[r²SCAN+rVV10] Sc3Cd2In (space group P-3m1): incompressibility = 76 GPa
[r²SCAN] Ni2Ga2Ge (space group P-3m1), (11-20) surface, no spin: E_vac − E_F = 4.69 eV
[r²SCAN] orthorhombic AlY2Ge (space group Amm2, orthorhombic): largest atomic magnetic moment = 0.11 μ_B, μ_0M = 0.00 T, absolute DOS spin polarization at E_F = 0.00 %, energy gain of the FM state over the most stable alternative spin configuration = -11 meV per magnetic atom
[r²SCAN] monoclinic YBa5O6(001) slab (space group C2/m, monoclinic): surface formation energy = 0.44 J m⁻²
[GGA-PBEsol] monoclinic Zr5HfN5 (space group C2/m, monoclinic): formation energy per atom = -1.79 eV/atom
[r²SCAN+rVV10] rhombohedral CrSiSe3 (space group R-3, rhombohedral): largest atomic magnetic moment = 2.92 μ_B, μ_0M = 0.00 T, energy gain of the FM state over the most stable alternative spin configuration = -4 meV per magnetic atom
[r²SCAN] antiperovskite BiSr3N: incompressibility = 48 GPa
[HSE] AgZn2BO4 (space group I-42m): formation energy per atom = -1.54 eV/atom
[r²SCAN] rhombohedral NbZr3C4 (space group R-3m, rhombohedral), dilute Hg impurity: Hg solution enthalpy = 4.61 eV, dissolution energy of mercury at saturation = 4.61 eV, relaxation volume of the Hg solute = 19.1 Å³
[HSE] monoclinic MgXe7I8F56 (space group C2/m, monoclinic): calculated bandgap energy = 4.83 eV
[r²SCAN] orthorhombic Al2MnGe (space group Cmcm, orthorhombic): V/N = 14.9 Å³ per atom
[r²SCAN+rVV10] La3Bi2Te (space group Immm), (105) surface: surface formation energy = 0.77 J m⁻²
[r²SCAN] orthorhombic Cd5Gd (space group Cmmm, orthorhombic): average energy of a set of vacancies = 0.72 eV
[HSEsol] Mg7Hg8SnSi16As32 (space group I-4): density = 5.27 g/cm³, ΔE vs. competing phases = 27 meV/atom
[HSE] monoclinic Sr2O2F2 (space group C2/m, monoclinic): calculated min. direct gap = 5.62 eV, calculated electronic band gap E_g with SOC included = 5.37 eV
[r²SCAN] hexagonal Ir3Rh (space group P-6m2, hexagonal): shear elastic modulus = 143 GPa, Young's modulus = 377 GPa
[HSEsol] tetragonal Be7HgMg8Te16 (space group I-4, tetragonal): magnetic moment per atom = 0.00 Bohr magnetons per atom
[r²SCAN with the RPA's correction] tetragonal AlNi6Mn (space group P4/mmm, tetragonal): RPA-corrected average energy of a set of vacancies = 1.63 eV
[r²SCAN] La2Mn2Ge2N (space group C2/m): formation energy per atom = -0.91 eV/atom
[r²SCAN] rhombohedral Al3CoZr2 (space group R-3m, rhombohedral): V/N = 16.7 Å³ per atom
[HSE] orthorhombic aluminum tungstate: calculated min. direct gap = 6.18 eV
[GGA-PBEsol] monoclinic HfY3O6 (space group P2_1/m, monoclinic): incompressibility = 157 GPa
[GGA-PBEsol] CaMoO3 (space group Pnma), (121) surface: E_vac − E_F = 3.43 eV
[r²SCAN] Hf2TcCo (space group Fm-3m): formation energy per atom = -0.49 eV/atom